| formula | case | method | remark | ΔEr averaged over coverage from 0 to this value [eV] | average reaction energy from 6.9 per nm² to this coverage [eV] |
|---|---|---|---|---|---|
| Si(111), with one H on each top Si atom, after adsorbing 10.4 H per nm² | reaction 1/2 H2(g) → H(surface), 1.15 nm² cell | rev-vdW-DF2//r2SCAN+rVV10 | r2SCAN+rVV10 missed its lab check on metals; a rebuilt layer, which a real surface needn't reach | 0.12 | 0.08 |